Simulation summary

Cr2HfVN4 (R3m), (11-20) surface, 7.6 Å film | PBEsol (remark: doubtful) | E_surf: 2.12 J/m²
La2NiO6Ti (#148), (11-20) face, 5.6 Å thin film | PET-OMat-S (machine-learned potential) (remark: not the ground state) | E_surf: 0.84 J/m²
As3Y2Zr (#139), (1 1 0) face, 5.6 Å thin film | PET-OMat-S (machine-learned potential) | E_surf: 0.63 J/m²
La4PdZn (#124), (1 0 1) face, 9.3 Å thin film | HSE06 (remark: doubtful: it includes the strain energy of another functional's geometry) | E_surf: 0.70 J/m²
Ir4MgSc5 (#123), (1 0 1) face, 12.3 Å thin film | HSEsol (remark: doubtful: it includes the strain energy of another functional's geometry) | E_surf: 2.25 J/m²
Ag3ZnIn3 (P63/mmc), (0001) surface, 4.5 Å film | r2SCAN+D3(BJ)-ATM | E_surf: 0.88 J/m²
NiPdSnZr (#216), (1 1 0) face, 4.5 Å thin film | LDA (remark: doubtful: it includes the strain energy of another functional's geometry) | E_surf: 1.61 J/m²
Ba2ClInO3 (#129), (1 0 0) face, 6.3 Å thin film | vdW-DF (remark: doubtful: it includes the strain energy of another functional's geometry) | E_surf: 0.81 J/m²
YNiAl4Ge2 (R-3m), (11-20) surface, 8.1 Å film | PBEsol | E_surf: 1.41 J/m²
rock-salt SSr (#225), (0 0 1) face, 12.0 Å thin film | LDA (remark: doubtful: it includes the strain energy of another functional's geometry) | E_surf: 0.53 J/m²
AlRu2Si (#123), (1 1 0) face, 6.2 Å thin film | MS-B86bl (remark: doubtful: it includes the strain energy of another functional's geometry) | E_surf: 2.35 J/m²
Co4CuTi5 (#123), (1 1 0) face, 8.3 Å thin film | r²SCAN (remark: doubtful) | E_surf: 2.15 J/m²
Pd4Au4Ag (I4/mmm), (100) surface, 8.4 Å film | r²SCAN | E_surf: 1.48 J/m²
Ag2Au3In (#59), (1 0 0) face, 4.8 Å thin film | r2SCAN+SOC (remark: doubtful: it includes the strain energy of another functional's geometry) | E_surf: 0.77 J/m²
S3Sc6Se2 (#12), (0 1 0) face, 5.5 Å thin film | r²SCAN | E_surf: 1.08 J/m²
CdS (#160), (11-20) face, 8.2 Å thin film | HSE06 | E_surf: 0.38 J/m²
As4Ga4InN (#8), (0 1 0) face, 3.9 Å thin film | HISS+SOC (remark: doubtful: it includes the strain energy of another functional's geometry) | E_surf: 0.42 J/m²
Au6Cu5 (#71), (0 0 1) face, 5.9 Å thin film | MACE-MPA-0 (machine-learned potential) | E_surf: 0.92 J/m²
AlB3N4 (#160), (11-20) face, 4.0 Å thin film | HSE12 (remark: doubtful: it includes the strain energy of another functional's geometry) | E_surf: 2.03 J/m²
Ag2S3 (#43), (1 0 0) face, 12.0 Å thin film | PBEsol | E_surf: 0.46 J/m²
AlGa2Hf2 (#43), (1 0 0) face, 4.7 Å thin film | r²SCAN | E_surf: 1.74 J/m²
La2Sr (#164), (10-10) face, 6.6 Å thin film | HSE12s (remark: doubtful: it includes the strain energy of another functional's geometry) | E_surf: 0.63 J/m²
CaO3Ru (#167), (11-20) face, 11.0 Å thin film | SevenNet-l3i5 (machine-learned potential) | E_surf: 0.97 J/m²
Ni5Ta (#12), (1 0 0) face, 3.8 Å thin film | PET-OMat-S (machine-learned potential) | E_surf: 2.39 J/m²
IrNb2Pd (#123), (1 1 0) face, 6.0 Å thin film | PET-MAD-S 1.6 (machine-learned potential) | E_surf: 2.46 J/m²
In3Te (#166), (11-20) face, 4.1 Å thin film | HSE06 (remark: doubtful: it includes the strain energy of another functional's geometry) | E_surf: 0.31 J/m²
O4TaTi (#14), (0 1 0) face, 9.4 Å thin film | HSE06 (remark: doubtful: it includes the strain energy of another functional's geometry) | E_surf: 1.12 J/m²
F6NiPd (#148), (11-20) face, 12.3 Å thin film | r²SCAN | E_surf: 0.85 J/m²
AcOH (F-43m), (110) surface, 8.3 Å film | PBEsol | E_surf: 0.74 J/m²
BaCuBi (P-6m2), (11-20) surface, 6.9 Å film | PBEsol | E_surf: 0.70 J/m²
hcp Ag, (10-11) face, 8.8 Å thin film | PBEsol | E_surf: 1.07 J/m² [experimental value: Ag (Fm-3m): mean surface energy 1.14 J/m² (crystal-vapour)]
AsLa2Te (#166), (11-20) face, 11.0 Å thin film | r2SCAN+SOC (remark: doubtful: it includes the strain energy of another functional's geometry) | E_surf: 0.99 J/m²